Computed values

We ran RPBE on rescaled rev-vdW-DF2 geometries on B ingress at the Si-terminated (011) face of PtSi (axes b < a < c, 1.3 B atoms/nm², from its most stable site on the surface to that up to 2.37 Å deep) (remark: not checked against measurements; metastable, as a structure with a displaced host atom lies lower; a lower route may have been missed; a lower minimum on the outer side makes the barrier from there higher; the saddle leads to a state with a displaced host atom) and found that its E_a (overall, without ZPE) is 1.23 eV.

We ran r²SCAN+rVV10 on one NH3 molecule in amorphous SiO_x (x = 1.75) in a supercell of composition Si40O70 (at one cell's bottleneck, in a ring of 8 Si and 8 O atoms, centred 2.12 Å from the nearest atom of the undisturbed glass, closest contact H to O 2.26 Å, at the transition state) (remark: the glass is a bond-switching model) and found that its net Bader charge on the molecule is 0.03 e, its length of the molecule's longest bond is 1.016 Å, its Δr_max of the host atoms is 0.59 Å and its energy cost of deforming the glass is 0.63 eV.

We ran HSE06 on r²SCAN+rVV10 geometries on wurtzite Zn0.67Mg0.33O with In on 12.5% of the cation sites and compensating vacancies on 6.25% of the cation sites (stress-free, one quasi-random Zn23Mg16In6O48 cell, lowest unconstrained path found for polarization reversal in 48 formula units) and found that its calculated energy band gap (at the transition state) is 2.8 eV.

We ran DD-r²SCAN on a defect pair of a Si dopant on a Ga site and a Si dopant on a Ga site (SiGa–SiGa) in zinc-blende GaP (in its lowest form at each charge) (remark: the pair may not be bound; not checked against measurements) and found that its lowest diagonal component of the elastic dipole tensor in its principal axes, for charge state +2 and a Fermi level at the valence band edge (positive if it swells the crystal) is -2.9 eV, its elastic dipole P_mid (intermediate eigenvalue, positive for outward expansion of the crystal), charge +2, E_F = VBM is -2.7 eV and its maximum eigenvalue of the elastic dipole tensor P_ij for q = +2 and E_F = E_VBM (positive = expansive) is -2.4 eV.

We ran HSE06-D3(BJ)//r²SCAN+rVV10 with a ωB97M-V cluster correction on the reaction O-AlMeCl* + N2H4 → O-AlCl(NHNH2)* + CH4 (co-reactant's ligand exchange; following O-H* + AlMe2Cl → O-AlMeCl* + CH4; the grafted Al is bonded to one O and one OH of the surface) on α-cristobalite SiO2(101) with a single-silanol density of 4.9 nm⁻² (1.63 nm² cell) (remark: not checked against measurements) and found that its energy of the separated products relative to the separated reactants is -0.76 eV, its reaction energy ΔE_r before product desorption, referenced to the separated reactants is -0.94 eV and its energy cost of releasing the product molecule from the surface into the gas phase is 0.18 eV.

We ran r²SCAN with semicore states on an In atom (bonded to 5 O at 2.08 to 2.28 Å) in a-In–Ga–Zn–O with cation ratio In:Ga:Zn = 3:1:1 (defect-free, quenched sample 8) (remark: such values missed their lab check, which had only other elements; a learned potential made the glass) and found that its C_Q(¹¹⁵In) is 222 MHz.

When vacancy-assisted Ge migration in Ti2AlC (P63/mmc, No. 194) (on Al's site, paired with a vacancy of Al) is calculated with PBEsol on r²SCAN geometries (remark: not checked against measurements; activation energies built on it missed their lab check), the barrier to migration parallel to the (001) plane is 0.91 eV and the highest saddle-point energy for solute jumps, relative to the most stable solute–vacancy pair is 0.72 eV.

When gaseous Ti(OtBu)4 (name: tetrakis(tert-butoxo)titanium) is calculated with B2GP-PLYP-D3(BJ)//ωB97X-D3(BJ) (remark: not checked against measurements), the IE_v is 9.01 eV, the adiabatic IE is 8.33 eV, the electron affinity E(optimized neutral) − E(optimized anion) is 0.27 eV and the vertical photodetachment energy of the anion is 0.96 eV.

We ran RPBE ΔSCF on r²SCAN+rVV10 geometries on a C atom (in C2H5Zn; bonded to 2 H, C and Zn) of the adsorbed product of the step O-H* + ZnEt2 → O-ZnEt* + C2H6 on O/TiN(111) (1 ML in bulk-continuation N sites, 1/3 of the O present as OH) (coverage 1.08 per nm²) (remark: not checked against measurements; an idealized termination; the product may have lower forms; the hole is probably overscreened in this small cell) and found that its core-level C 1s binding-energy shift (relative to C bonded to 2 H, C and Zn in gaseous ZnEt2, after adding the adsorbate-free surface's work function) is -1.45 eV.

When an O dangling bond (backed by two Al) with added H near the interface of amorphous Al2O3 on monolayer WSe2 (1.3 Å into the amorphous Al2O3 from interface 1) is calculated with HSE06+D3(BJ) (remark: one site in one model; a lower structure may be missing; not checked against measurements), the binding energy (positive if bound) relative to interstitial H 4.8 Å into the amorphous Al2O3 (Fermi level at the VBM of monolayer WSe2) is 1.08 eV, the binding energy (positive if bound) relative to interstitial H 4.8 Å into the amorphous Al2O3 (Fermi level at mid-gap of monolayer WSe2) is 1.08 eV and the binding energy (positive if bound) relative to interstitial H 4.8 Å into the amorphous Al2O3 (Fermi level at the CBM of monolayer WSe2) is 0.69 eV.

When the ligand transfer F* + SiCl4 → Cl* + SiFCl3, which hands Cl to a top In atom (originally bonded to 6 F) on (01-12) InF3 (1.17 nm² cell) is calculated with r²SCAN+rVV10 (remark: this method missed its lab check on barriers; a more strongly bound state lies off this path), the overall energy barrier, desorption included (largest energy rise from any state to any later state) is 0.34 eV.

When AlAs:Se (F-43m, [Se] = 1.4×10²¹ cm⁻³, 6.25% of the As sublattice) (periodic array of neutral dopants, at the undoped r2SCAN lattice, no spin-orbit coupling) is calculated with HSE06 on r²SCAN geometries (remark: not checked against measurements), the rigid-band Fermi level above the CBM of the pristine host at the same electron density is 0.499 eV and the Fermi-level DOS of the undoped crystal in the rigid-band approximation (RBA) at the same electron density n is 5e+21 per eV per cm³.

We ran r²SCAN on HSE06 geometries on a defect pair of a B monovacancy and an O dopant on a N site (VB–ON) in h-BN (P63/mmc, No. 194) (at the measured lattice, charge 0, spin 1, about C2v symmetry, nucleus: B with 3 N at 1.44 to 1.45 Å, 3.7 Å from the atom with the most spin, mean of 2 alike, the lower in isotropic coupling's size of 2 such) and found that its ¹¹B quadrupolar coupling constant C_Q is 3.72 MHz and its spin density integrated over the atom's Voronoi cell is 0.008 electrons.

We ran r²SCAN+rVV10 on the reaction O(surface) + Cl2(g) → 2 Cl(surface) + 1/2 O2(g) on initially clean α-MoO3(010) surface with 3.1 O atoms per nm² each replaced by 2 Cl (1.29 nm² cell) (remark: not checked against measurements; a rebuilt layer, which a real surface needn't reach; the slab may be too thin) and found that its average reaction energy from zero to this coverage is 0.54 eV.

When Ge on Y's site next to N on O's site in cubic Y2O3 (Ia-3) (charge +3, spin 1/2, on the Y site with 6 O at a mean 2.28 Å, about C1 symmetry, nucleus: O with 1 N at 1.35 Å and 3 Y at 2.42 to 2.69 Å, 1.35 Å from the atom with the most spin) is calculated with HSE06, the site-projected net spin of p character (PAW sphere) is 0.185 electrons.

When (CH3)3CNH2 adsorbed on Ru(0001) with a precoverage of 5.9 CH3 nm⁻² (1.02 nm² cell) is calculated with r²SCAN+rVV10//rev-vdW-DF2 (remark: the same calculation in rev-vdW-DF2 missed its lab check on clean surfaces), the adsorbate binding energy (negative = attractive) is -0.84 eV and the weakening of adsorption relative to the clean surface (positive if weaker) is 0.81 eV.

When Hacac/Rh(100) (Hacac: acetylacetone (enol)) is calculated with detailed balance with unit sticking on optB88-vdW//rev-vdW-DF2 (remark: the same calculation in rev-vdW-DF2 missed its lab check on binding energies), the common logarithm of the desorption rate coefficient k_des in s⁻¹ at 200 °C is -2.8, the common logarithm of the desorption rate coefficient k_des in s⁻¹ at 300 °C is 1.1 and the common logarithm of the desorption rate coefficient k_des in s⁻¹ at 400 °C is 3.8.

When an In atom (bonded to 6 O; 3.42 Å from the defect) at interstitial H (charge +1; as a hydroxyl; nearest metals Zn at 2.3 Å, In at 2.5 Å, In at 2.6 Å, In at 2.8 Å and In at 2.9 Å) in amorphous In-Zn oxide (In:Zn = 1:2) is calculated with r2SCAN (remark: not checked against measurements; a learned potential made the glass; without the cell's charged background, about 0.2 eV higher per unit of positive charge; with the core hole its sign may differ), the ΔE_B(In 1s, initial state) with respect to the pristine-film In average is -0.12 eV and the initial-state ΔBE(In 1s) vs. the same atom without the defect is 0.07 eV.

When the homogeneous gas-phase protolytic reaction between GaH2(C2H5) and H2 producing GaH3 and C2H6 is calculated with transition-state theory with Eckart tunneling on r²SCAN-D4//ωB97X-D3(BJ) (remark: the same calculation in ωB97M-V missed its lab check on rates), the log₁₀[k_∞(100 °C)/(cm³ molec⁻¹ s⁻¹)] is -26.4, the log₁₀[k_∞(200 °C)/(cm³ molec⁻¹ s⁻¹)] is -23.5, the log₁₀[k_∞(300 °C)/(cm³ molec⁻¹ s⁻¹)] is -21.6 and the log₁₀[k_∞(400 °C)/(cm³ molec⁻¹ s⁻¹)] is -20.2.

We ran transition-state theory on rev-vdW-DF2//r²SCAN+rVV10 on the etch step (*Si)3Si(OCH3) + HCl(g) → (*Si)2SiCl(OCH3) + *SiH (HCl breaking the Si-Si back bond) on H-terminated Si(111) (one H per surface Si atom) (1.15 nm² cell) (remark: r2SCAN+rVV10 missed its lab check on barriers) and found that its log10 of the reaction rate per free site in s⁻¹ from the gas phase at 1 Torr and 25 °C is -19.2, its log10 of the reaction rate per free site in s⁻¹ from the gas phase at 1 Torr and 250 °C is -9.7, its log10 of the reaction rate per free site in s⁻¹ from the gas phase at 1 Torr and 600 °C is -4.5, its log10 k (k in s⁻¹, reaction from the adsorbed state, 25 °C) is -14.7, its log10 k (k in s⁻¹, reaction from the adsorbed state, 250 °C) is -3.1 and its log10 k (k in s⁻¹, reaction from the adsorbed state, 600 °C) is 3.2.

When the reactant complex of the gas-phase ligand exchange NiCp(NO) + AlH3 → NiH(NO) + AlH2Cp (singlet) is calculated with ωB97M-V//ωB97X-D3(BJ) (remark: not checked against measurements; spin-contaminated), the ΔH_298 with respect to the isolated reactants is -24.9 kJ/mol.

We ran r²SCAN+rVV10 on rev-vdW-DF2 geometries on an ordered monolayer of the thiol C12H26S (R-SH → RS* + H*, R = dodecyl, H* on a surface anion) on bare tetragonal SrTiO3(001), TiO2-ended (remark: not checked against measurements; a small difference, which magnifies errors; at one density or more, protons moved, so the layer isn't quite the equation's product) and found that its differential reaction energy per molecule from 3.30 to 4.95 molecules/nm² (negative = favorable) is -2.2 eV.

We ran r²SCAN on r²SCAN+rVV10 geometries on a free-standing (100) film of 6 cation layers cut from antipolar orthorhombic (Pbca) HfO2 (indexed on a 10.0 × 5.2 × 5.0 Å cell, with 1 × (O replaced by 2 F) on each face per 26 Å² cell) (remark: not checked against measurements; the bare film is only metastable) and found that its substitution energy per O replaced with 2 F, relative to the clean slab, with HF as reactant and H2O as by-product (negative if exothermic) is -2.717 eV.

When the ligand transfer F* + AlCl(CH3)2 → Cl* + AlF(CH3)2, which hands Cl to a top Al atom (originally bonded to 6 F; already with 1 Cl in place of as many F) on 6-coordinate surface site on α-AlF3(01-12) (1.92 nm² cell) is calculated with r²SCAN+rVV10 (remark: not checked against measurements; the ligand ends on another atom), the net reaction energy including product desorption, relative to the separated reactants is 0.13 eV.

When a Zn atom (bonded to 4 O; 2.48 Å from the defect) at interstitial H (charge -1; as a hydroxyl; nearest metals Zn at 2.5 Å, In at 2.6 Å, Zn at 2.9 Å, In at 2.9 Å and Zn at 3.4 Å) in a-In–Ga–Zn–O with cation ratio In:Ga:Zn = 1:1:4 is calculated with r2SCAN (remark: such values missed their lab check; a learned potential made the glass; metals trap two of the electrons, and in HSE06 such forms are almost never as stable as charge +1; includes a lasting rearrangement of the glass), the ⁶⁷Zn quadrupole coupling constant (C_Q) is 28.7 MHz and the quadrupole asymmetry parameter η is 0.26.

We ran r2SCAN on the 15 O atoms (those within 4 Å of the defect) at an O vacancy holding one H (charge +1; as H on metal; the missing O was bonded to 1 In, 1 Ga and 1 Zn; nearest metals Ga at 2.1 Å, Zn at 2.1 Å, In at 2.7 Å, Ga at 2.7 Å and Zn at 3.1 Å) in a-In–Ga–Zn–O with cation ratio In:Ga:Zn = 1:4:1 (remark: not checked against measurements; a learned potential made the glass; without the cell's charged background, about 0.2 eV higher per unit of positive charge) and found that its mean initial-state chemical shift in O 1s binding energy with respect to the same sites in the defect-free host is 0.05 eV.

We ran r2SCAN on H_i in a-In-Si-O (In:Si = 14:1) (152-atom sample no. 6) (remark: a learned potential made the glass; not checked against measurements; the RPA puts such levels lower in energy; the trap may ionise in a larger cell) and found that its E_CBM − ε(+1/-1), each charge state in its own ground-state site is -1.11 eV.

We ran DD-r²SCAN on a defect pair of a Si monovacancy and a Ga dopant on a Si site (VSi–GaSi) in 4H-SiC (P63mc, No. 186) (on the hexagonal site of Si and the quasi-cubic site of Si, net spin 3 μB at charge -2 and 2 μB at charge -3) (remark: the spin is unsure; the pair isn't bound at some charges; from an extrapolated curve; such barriers missed their lab check, and real ones can be far lower) and found that its classical thermal barrier for electron capture from the 1D configuration-coordinate model, starting charge state -2 is 0.09 eV.

We ran r²SCAN+rVV10 on the etch step (*N)2SiF2 + H2O(g) → (*N)SiF2(OH) + *NH (H2O breaking the Si-N back bond; once the site has reacted with 1 HF; the site also has a dative bond to *NH2) on F/NH-terminated β-Si3N4(0001) (6.0 F/nm², 6.0 NH/nm²) (1.50 nm² cell) (remark: other bonds change too) and found that its equilibrium length of the product's new Si-O bond is 1.60 Å and its equilibrium length of the product's new N-H bond is 1.02 Å.

We ran r2SCAN on an O atom (bonded to 4 In; 3.51 Å from the defect) at an O vacancy (charge 0; the missing O was bonded to 2 In and 1 Ga; nearest metals In at 1.6 Å, Ga at 1.7 Å, In at 2.6 Å, In at 3.3 Å and In at 3.6 Å) in amorphous InGaO_x (In/Ga = 2/1) (remark: such values missed their lab check; a learned potential made the glass) and found that its nuclear quadrupole coupling constant C_Q of ¹⁷O is -1.86 MHz and its quadrupole asymmetry parameter η is 0.65.

When N on O's site next to Zr on Al's site in α-Al2O3 (R-3c) (charge 0, C1 symmetry) is calculated with r2SCAN, the average N–Al bond length over 2 bonds to the defect N is 1.861 Å and the total spin moment m_spin is 0 μB.

When gaseous Ni(CH3S)Cp is calculated with ωB97M-V//ωB97X-D3(BJ) (remark: the singlet is spin-contaminated, so the true gap may be twice this), the relative energy of the singlet (triplet taken as zero) is 41.2 kJ/mol.